First-principles data

Formula & Space group & Case & Theory & Remark & Result \\
\hline
alpha-aluminium oxide & R-3c & fluorine–calcium defect pair (F_O–Ca_Al), charge -2, atom: Al with 1 F at 1.79 Å and 5 O at 1.89 to 2.02 Å, 1.8 Å from the defect & r²SCAN ΔSCF & such values missed their lab check, which had only other elements & Al 2p core-level binding energy shift from the defect-free crystal -1.13 eV; Al 2p BE shift due to initial-state effects, relative to the perfect lattice -0.57 eV; core-hole screening component of the aluminum 2p XPS chemical shift vs. the defect-free crystal -0.56 eV \\
Al₂O₃ on (0001) Al₀.₂₅Ga₀.₇₅N & - & Al atom (bonded to 3 N at 1.87 to 1.88 Å and 1 S at 2.25 Å; bonded to the added S; 1.7 Å into the Al0.25Ga0.75N from the interface at the N face (000-1) of Al0.25Ga0.75N) at an N dangling bond (backed by three Al) with S in place of the N (charge 0; 0.7 Å into the Al0.25Ga0.75N from the interface at the N face (000-1) of Al0.25Ga0.75N) in a stack & HSE06 ΔSCF & atoms' shifts narrowly missed their lab check; one small model of the interface; the glass has partly ordered; the frozen core made Al's shifts 12% off in test molecules & defect-induced shift in the Al 2p binding energy of the same atom -0.02 eV \\
Al₀.₂₅Ga₀.₇₅N/Si₃N₄ heterostructure formed on the polar surfaces of Al₀.₂₅Ga₀.₇₅N & - & Al atom (bonded to 1 H at 1.76 Å and 4 N at 1.94 to 1.99 Å; bonded to the added H; 4.0 Å into the Al0.25Ga0.75N from the interface at the N face (000-1) of Al0.25Ga0.75N) at interstitial H (charge -1; 4.6 Å into the Al0.25Ga0.75N from the interface at the N face (000-1) of Al0.25Ga0.75N) in a stack & PBEsol ΔSCF on HSE06 geometries & atoms' shifts narrowly missed their lab check; one small model of the interface; the frozen core made Al's shifts 12% off in test molecules & defect-induced shift in the Al 2p binding energy of the same atom -0.63 eV; Al 2p chemical shift due to initial-state effects, relative to the same atom in the defect-free system -0.56 eV; screening part of the defect-induced Al 2p core-level shift (same atom, with vs. without the defect) -0.07 eV \\
AlAs (aluminium arsenide) & - & silicon–oxygen defect pair (Si_Al–O_As), charge 0, atom: Al with 1 O at 1.89 Å and 3 As at 2.46 to 2.52 Å, 1.9 Å from the defect & PBEsol ΔSCF on r²SCAN geometries & such values missed their lab check, which had only other elements; one k-point can split like atoms by about 0.3 eV & Al 2p core-level binding energy shift from the defect-free crystal 0.75 eV \\